[r2SCAN] Ga₃CuCa₂ [Cm]: bulk modulus B0 = 60 GPa
[r2SCAN+D4] HgC₄N₂H₁₄Br₄ [P2₁/c]: volume per atom = 12.2 Å³ per atom
[r2SCAN] Ta₃Si [P4₂/n]: G = 96 GPa, Young's modulus of elasticity = 251 GPa
[r2SCAN+rVV10] wurtzite-derived Mg₂PN₃: formation energy from the elements = -1.18 eV per atom
[r2SCAN+rVV10] LiGeSbSe3 [P3m1]: G = 25 GPa, Young's modulus of elasticity = 64 GPa
[r2SCAN] mcbirneyite (copper(II) orthovanadate): G = 34 GPa, Young's modulus of elasticity = 87 GPa
[r2SCAN+rVV10] AgCdInSe3 [Cm]: ρ = 5.66 g/cc, decomposition energy (negative if stable) = 13 meV per atom, E_coh = 3.09 eV per atom
[r2SCAN+U] Sc11W12SbO48 [P2/m]: ρ = 7.01 g/cc, decomposition energy (negative if stable) = 23 meV per atom